According to r2SCAN+rVV10, the band of the O-H stretch of hydrogen-bonded OH bonded to Si (the higher in wavenumber of 2 such; one mode per cell) at the reacting site after the step Mg-O-H* + Hf(NMe2)4 → Mg-O-Hf(NMe2)3* + HNMe2 (earlier: MgCp2 binds at O-H and loses Cp as CpH, then H2O replaces the grafted group's Cp with OH, releasing CpH) on (101) surface of α-cristobalite SiO2 with 4.9 Q³ silanols/nm² (1.6 nm² supercell) (remark: not checked against measurements; the product may have lower forms) has an absolute IR intensity A per cell (E-field perpendicular to the surface) of 19 km/mol.